DFT results

Q: What does DFT (r2SCAN) give for Ta replacing Hf in Hf2V3Fe [R-3m, No. 166] (1 in 8)?
A: The substitution energy E_sub is -0.3 eV.